Calculated properties

Crystal	Case	Theory	Remark	Result
H/Ge(100)-(2×1) at one H per dimer atom	SiHCl3 adsorbed, slab cell with a surface area of 1.28 nm²	transition-state theory on ωB97M-V//r²SCAN+rVV10	not checked against measurements	log10 of the rate constant of molecular desorption in s⁻¹ (150 °C) 12.3
bare TiN(100) surface	Mo(CO)6 adsorbed on a full inhibitor layer of pyridine (bound by pyridine → C5H4N* + ½ H2; 4.5 per nm²), slab cell with a surface area of 1.78 nm²	transition-state theory on optB88-vdW//r²SCAN+rVV10	not checked against measurements; its electronic state is in doubt; with estimated vibrations	log10 of the rate constant of molecular desorption in s⁻¹ (150 °C) 10.7; log10 of the rate constant of molecular desorption in s⁻¹ (250 °C) 11.8; log10 of the rate constant of molecular desorption in s⁻¹ (350 °C) 12.5
Cu (111), bare	Si(NCO)4 adsorbed on a full inhibitor layer of aniline (bound by aniline → C6H6N* + ½ H2; 5.4 per nm²), slab cell with a surface area of 1.48 nm²	transition-state theory on optB88-vdW//r²SCAN+rVV10	not checked against measurements; with estimated vibrations	log10 of the rate constant of molecular desorption in s⁻¹ (150 °C) 12.3
Si(100)-(2×1) surface with one NH$_{2}$ and one H per dimer and all NH$_{2}$ groups aligned on one side of the row	tetrakis(dimethylamido)hafnium adsorbed on a full inhibitor layer of butanethiol (bound by BuSH + NH2* → C4H9S* + NH3; 3.4 per nm²), slab cell with a surface area of 1.18 nm²	transition-state theory on ωB97M-V//r²SCAN+rVV10	not checked against measurements; with estimated vibrations	log10 of the rate constant of molecular desorption in s⁻¹ (150 °C) 11.5; log10 of the rate constant of molecular desorption in s⁻¹ (250 °C) 13.0
amorphous MoO3 with 4.1 OH per nm² (a model of molybdenum's native oxide), carrying the product of Ru(cymene)(chd) → Ru(cymene)* + chd	H2 adsorbed, slab cell with a surface area of 1.46 nm²	transition-state theory on HSE06-D3(BJ)//r²SCAN+rVV10	not checked against measurements; includes a rearrangement of the surface; one patch of a glass that a learned potential made; the precursor's own reaction is doubtful	log10 of the rate constant of molecular desorption in s⁻¹ (150 °C) 7.8; log10 of the rate constant of molecular desorption in s⁻¹ (250 °C) 9.2; log10 of the rate constant of molecular desorption in s⁻¹ (350 °C) 10.2; log10 of the rate constant of molecular desorption in s⁻¹ (450 °C) 10.9
amorphous Al2O3 with 7.2 OH per nm²	MoO2Cl2 adsorbed on a full inhibitor layer of (dimethylamino)dimethyl(octyl)silane (bound by SiMe2(nOct)(NMe2) + H* → SiC10H23* + C2H7N; 2.7 per nm²), less one molecule per cell,, 1.11 nm² cell	transition-state theory on ωB97M-V//r²SCAN+rVV10	not checked against measurements; it binds more strongly between the inhibitors; one patch of a glass that a learned potential made; rates may be too high at low temperature; the slab has a lower form; with estimated vibrations	log10 of the rate constant of molecular desorption in s⁻¹ (250 °C) 12.6
non-crystalline SiO$_{2}$ with 4.1 surface OH groups per square nanometer	bis(1-dimethylamino-2-propoxo)nickel adsorbed on a full inhibitor layer of (dimethylamino)trimethylsilane (bound by SiMe3(NMe2) + H* → SiC3H9* + C2H7N; 2.8 per nm²), slab cell with a surface area of 1.45 nm²	transition-state theory on optB88-vdW//r²SCAN+rVV10	not checked against measurements; crowded by its periodic images; one patch of a glass that a learned potential made; the slab has a lower form; with estimated vibrations	log10 of the rate constant of molecular desorption in s⁻¹ (150 °C) 9.7; log10 of the rate constant of molecular desorption in s⁻¹ (250 °C) 11.5; log10 of the rate constant of molecular desorption in s⁻¹ (350 °C) 12.7
Cu2O(100) with 5.6 bridging OH per nm² (a model of copper's native oxide), carrying the product of CoCp(CO)2 → C7H4CoO2* + H* (by C-H scission)	H2 adsorbed, slab cell with a surface area of 1.43 nm²	transition-state theory on optB88-vdW//r²SCAN+rVV10	not checked against measurements; the precursor's own reaction is doubtful	log10 of the rate constant of molecular desorption in s⁻¹ (150 °C) 12.8; log10 of the rate constant of molecular desorption in s⁻¹ (250 °C) 12.9; log10 of the rate constant of molecular desorption in s⁻¹ (350 °C) 13.0; log10 of the rate constant of molecular desorption in s⁻¹ (450 °C) 13.0